Calculated properties

* Li4ZrTiO6 (space group C2): rigid-ion Morse (force field) highest zone-centre vibration of the computed cell 841.7 cm⁻¹, energy of mixing from Li2ZrO3 and Li2TiO3 in the C2/c structure -0.996 meV/atom